Computed values

Task: estimate the PBEsol ΔSCF on r²SCAN+rVV10 geometries result for a surface Ru atom (bonded to 6 Al and 4 Ru, and to Cl of the adsorbate; 0.1 Å above the adsorbate-free surface's top heavy atom; one of 3 alike) beside reacted GeCl4 (split into ClGe (on Ru) and 3 × Cl (on Al and Ru)) on clean (110) surface of RuAl (coverage 1.00 per nm²) (remark: its lab check passed, but had no case like this; other products may be lower).
Answer: Ru 3d5/2 chemical shift referenced to the substrate's own Ru 3d5/2 line 0.03 eV